| Formula | Space group | Functional | Volume [Å³/atom] |
|---|---|---|---|
| In4Ga3AlAs8 | P-4m2 | MACE-MPA-0 (machine-learned potential) | 26.7 |
| Ag6InGe | Fmmm | DFT-PBEsol | 17.4 |